crystal, theory, remark, "formation energy referenced to gas-phase CH4, SiH4 and H2 [eV]"
SiHCH2CHCH2 on the Si-terminated IrSi(011) surface (axes b < a < c), r²SCAN+rVV10//rev-vdW-DF2, the same calculation in rev-vdW-DF2 missed its lab check, 0.68